Simulation summary

1. ferroelectric orthorhombic hafnium oxide, scandium substitutional on hafnium neighboring a titanium substitutional on hafnium, charge 0, spin 1/2, about C1 symmetry, nucleus: Sc with 7 O at 2.05 to 2.38 Å, part of the defect, 2.38 Å from the atom with the most spin: r2SCAN on HSE06 geometries (remark: not checked against measurements; a lower, rearranged state exists; the electron may be partly the host's own) ⁴⁵Sc quadrupolar coupling constant CQ -24.7 MHz
2. the gas-phase reaction Ru(C2H5)Cp(CO)2 + C6H5OH → Ru(OC6H5)Cp(CO)2 + C2H6, second reactant: a molecular model of a phenolic hydroxyl; surface modeled: an oxidised carbon mask, or a resist: ωB97X-D3(BJ) length of the newly formed Ru–O bond in the first product 2.04 Å, MBO(Ru–O) for the new bond in the first product 0.64, Hirshfeld atomic charge of ruthenium in product 1 0.39 e, H-C distance (new bond, second product) 1.10 Å, MBO(H–C) for the new bond in the second product 0.98
3. silicon, substitutional antimony neighboring a native silicon interstitial, net spin 0 μB at charge +1 and 1 μB at charge 0, in a metastable form at charge +1: DD-r2SCAN (remark: it has rearranged away from the named sites; such barriers missed their lab check, and real ones can be far lower) classical hole capture barrier at charge 0 from the configuration coordinate diagram 0.07 eV, Marcus activation energy for hole capture by the defect in charge state 0 0.05 eV
4. ordered Hf0.5Zr0.5O2 (Pc), carbon substitutional on oxygen neighboring a scandium substitutional on hafnium, an ordered alloy, in its lowest form at each charge: HSE06 (remark: the pair may not be bound; its two charges lie on unlike sites or axes; not checked against measurements) thermodynamic transition level ε(-1/-3) relative to the valence band maximum at a hydrostatic volumetric strain of -1.5% 3.529 eV, thermodynamic transition level ε(-1/-3) relative to the valence band maximum at a hydrostatic volumetric strain of +1.5% 3.447 eV, (-1/-3) charge transition level above the VBM at -2% biaxial strain in the (001) plane 3.584 eV, (-1/-3) charge transition level above the VBM at +2% biaxial strain in the (001) plane 3.430 eV, Fermi level above EV at which the stable charge state changes between -1 and -3, at -1% strain under uniaxial stress along [100] 3.513 eV, Fermi level above EV at which the stable charge state changes between -1 and -3, at +1% strain under uniaxial stress along [100] 3.458 eV